DFT results

Q: What does r2SCAN+rVV10 give for LaAlSe3 (C2/m)?
A: The first-neighbor distance r(Al–Se) is 2.35 Å and the first-neighbor distance r(La–Se) is 3.07 Å.

Q: What does r2SCAN give for K2NaIrF6 (Fm-3m)?
A: The first-neighbor distance r(Ir–F) is 2.01 Å, the first-neighbor distance r(Na–F) is 2.18 Å and the first-neighbor distance r(K–F) is 2.96 Å.

Q: What does r2SCAN give for LaPd2InGa2 (P-3m1)?
A: The first-neighbor distance r(Pd–Ga) is 2.59 Å, the first-neighbor distance r(Pd–In) is 2.79 Å and the first-neighbor distance r(La–Ga) is 3.20 Å.

Task: estimate the r2SCAN+rVV10 result for C20H22N2NiO10S2 (P-1).
Answer: first-neighbor distance r(H–O) 0.98 Å, first-neighbor distance r(H–C) 1.08 Å, first-neighbor distance r(N–C) 1.34 Å, minimum C–C interatomic distance 1.37 Å, first-neighbor distance r(O–S) 1.46 Å and first-neighbor distance r(N–Ni) 2.03 Å

Task: estimate the r2SCAN+rVV10 result for FrYTe4 (P4/nbm).
Answer: minimum Te–Te interatomic distance 2.80 Å, first-neighbor distance r(Y–Te) 3.20 Å and first-neighbor distance r(Fr–Te) 3.97 Å

Task: estimate the r2SCAN+rVV10 result for CeNdBr5 (P21/m).
Answer: first-neighbor distance r(Nd–Br) 2.96 Å and first-neighbor distance r(Ce–Br) 3.02 Å

Task: estimate the r2SCAN+U result for V2OF5 (P1).
Answer: first-neighbor distance r(V–O) 1.63 Å and first-neighbor distance r(V–F) 1.89 Å

Q: What does r2SCAN+rVV10 give for C8H12BrNO3 (P1)?
A: The first-neighbor distance r(C–H) is 1.08 Å, the first-neighbor distance r(O–N) is 1.27 Å, the first-neighbor distance r(C–O) is 1.42 Å and the first-neighbor distance r(C–Br) is 1.95 Å.

Task: estimate the r2SCAN result for Nb6Mo5Co (Immm).
Answer: first-neighbor distance r(Nb–Mo) 2.74 Å and first-neighbor distance r(Nb–Co) 2.76 Å

Task: estimate the r2SCAN result for Pt5InGa (P4/mmm).
Answer: first-neighbor distance r(Pt–Ga) 2.53 Å and first-neighbor distance r(Pt–In) 2.82 Å

Task: estimate the r2SCAN result for HfRhIrSn (F-43m).
Answer: first-neighbor distance r(Hf–Ir) 2.81 Å, first-neighbor distance r(Hf–Rh) 2.81 Å and first-neighbor distance r(Rh–Sn) 2.81 Å

Q: What does r2SCAN give for HfGa3 (I4/mmm)?
A: The minimum Ga–Ga interatomic distance is 2.78 Å and the first-neighbor distance r(Hf–Ga) is 2.78 Å.

Task: estimate the r2SCAN result for SrY4Au5 (P4/mmm).
Answer: first-neighbor distance r(Y–Au) 3.01 Å and first-neighbor distance r(Sr–Au) 3.37 Å

Q: What does r2SCAN give for MnAl2 (P4/mmm)?
A: The first-neighbor distance r(Mn–Al) is 2.53 Å.

Task: estimate the r2SCAN result for Cs3Mo2O8H (C2/m).
Answer: first-neighbor distance r(O–H) 1.21 Å, first-neighbor distance r(Mo–O) 1.75 Å and first-neighbor distance r(Cs–O) 3.06 Å

Q: What does r2SCAN+U give for lithium cerium tetraphosphate (C2/c)?
A: The first-neighbor distance r(P–O) is 1.49 Å, the first-neighbor distance r(Li–O) is 1.94 Å and the first-neighbor distance r(Ce–O) is 2.40 Å.

Q: What does r2SCAN give for ZnGa6Sn (P4/mmm)?
A: The minimum Ga–Ga interatomic distance is 2.86 Å, the first-neighbor distance r(Zn–Ga) is 2.86 Å and the first-neighbor distance r(Ga–Sn) is 2.96 Å.

Task: estimate the r2SCAN result for Cs2ScF5 (P4/mmm).
Answer: first-neighbor distance r(Sc–F) 1.99 Å and first-neighbor distance r(Cs–F) 3.16 Å

Task: estimate the r2SCAN+rVV10 result for CmOI (P4/nmm).
Answer: closest curium–oxygen separation 2.32 Å and closest curium–iodine separation 3.39 Å

Task: estimate the r2SCAN+rVV10 result for KNaGe2Br6 (C2/c).
Answer: first-neighbor distance r(Ge–Br) 2.50 Å, first-neighbor distance r(Na–Br) 2.98 Å and first-neighbor distance r(K–Br) 3.32 Å

Task: estimate the r2SCAN+rVV10 result for CuMgIn2Te4 (I-42m).
Answer: first-neighbor distance r(Cu–Te) 2.59 Å, first-neighbor distance r(Mg–Te) 2.81 Å and first-neighbor distance r(In–Te) 2.88 Å

Task: estimate the r2SCAN+rVV10 result for C12H19NO2 (Cc).
Answer: first-neighbor distance r(H–O) 0.98 Å, first-neighbor distance r(C–H) 1.09 Å, first-neighbor distance r(C–O) 1.24 Å and first-neighbor distance r(C–N) 1.34 Å

Q: What does r2SCAN give for Na2AgP2O7 (C2/c)?
A: The first-neighbor distance r(P–O) is 1.50 Å, the first-neighbor distance r(Ag–O) is 2.10 Å and the first-neighbor distance r(Na–O) is 2.30 Å.

Task: estimate the r2SCAN result for gamma′-Co3Al.
Answer: first-neighbor distance r(Co–Al) 2.54 Å and minimum Co–Co interatomic distance 2.54 Å

Task: estimate the r2SCAN result for Mn2Pt3Al (Cmmm).
Answer: first-neighbor distance r(Pt–Al) 2.64 Å and first-neighbor distance r(Mn–Pt) 2.66 Å

Q: What does r2SCAN give for Sc2Ni2Zn (Immm)?
A: The minimum Ni–Ni interatomic distance is 2.35 Å, the first-neighbor distance r(Ni–Zn) is 2.47 Å and the first-neighbor distance r(Sc–Ni) is 2.61 Å.

Q: What does r2SCAN give for BaPt2Sn2 (C2/m)?
A: The first-neighbor distance r(Pt–Sn) is 2.68 Å and the first-neighbor distance r(Ba–Pt) is 3.39 Å.

Q: What does r2SCAN+U give for Ni5Sb(PO4)6 (R3)?
A: The first-neighbor distance r(P–O) is 1.49 Å, the first-neighbor distance r(Sb–O) is 1.92 Å and the first-neighbor distance r(Ni–O) is 1.96 Å.

Task: estimate the r2SCAN+U+rVV10 result for CuOsBr6 (C2/m).
Answer: first-neighbor distance r(Cu–Br) 2.42 Å and first-neighbor distance r(Os–Br) 2.42 Å

Q: What does r2SCAN give for BiB2O4F (P32)?
A: The first-neighbor distance r(B–F) is 1.44 Å, the first-neighbor distance r(B–O) is 1.45 Å and the first-neighbor distance r(Bi–O) is 2.19 Å.

Task: estimate the r2SCAN result for Mo2Ru5GaB2 (P4/mbm).
Answer: first-neighbor distance r(Ru–B) 2.13 Å, first-neighbor distance r(Ru–Ga) 2.55 Å and first-neighbor distance r(Mo–B) 2.58 Å

Q: What does r2SCAN give for Pu2Ti2O7 (C2/m)?
A: The first-neighbor distance r(Ti–O) is 1.82 Å and the first-neighbor distance r(Pu–O) is 2.34 Å.